{"formula": "Li3MoCl6", "sg": "Cm", "xc": "r²SCAN+D4", "ρ [g/cc]": 2.72, "energy above the lowest-energy combination of other phases [meV per atom]": 50}
{"formula": "Hf3Ni4Ge4", "sg": "Immm", "xc": "r²SCAN", "ρ [g/cc]": 10.91, "energy above the lowest-energy combination of other phases [meV per atom]": 17, "E_coh per atom [eV/atom]": 5.52, "density of states at the Fermi level [per eV per atom]": 0.30}
{"formula": "beta-ZrNI", "measured": "ZrNI (FeOCl type, Pmmn): density 5.31 g/cm³ (X-ray density, X-ray powder diffraction)", "xc": "r²SCAN+rVV10", "ρ [g/cc]": 6.10, "energy above the lowest-energy combination of other phases [meV per atom]": 14, "E_coh per atom [eV/atom]": 5.73}
{"formula": "BaCd(CO3)2", "sg": "P63/m", "xc": "r²SCAN", "ρ [g/cc]": 4.41, "E_coh per atom [eV/atom]": 5.49}
{"formula": "RbLi4GaO4", "sg": "No. 20", "xc": "r²SCAN", "ρ [g/cc]": 3.50, "energy above the lowest-energy combination of other phases [meV per atom]": 51, "E_coh per atom [eV/atom]": 4.09}
{"formula": "RbNaMn2As2", "sg": "P4/nmm", "xc": "r²SCAN", "ρ [g/cc]": 4.29, "energy above the lowest-energy combination of other phases [meV per atom]": 8, "E_coh per atom [eV/atom]": 3.00}
{"formula": "CuMn2O4", "sg": "No. 74", "measured": "CuMn2O4 (Fd-3m): density 5.01 g/cm³", "xc": "r²SCAN+U", "ρ [g/cc]": 5.25, "energy above the lowest-energy combination of other phases [meV per atom]": 28}
{"formula": "Ca4Be5B2N8", "sg": "Cm", "case": "no spin", "xc": "PBE", "ρ [g/cc]": 2.73, "E_coh per atom [eV/atom]": 5.31}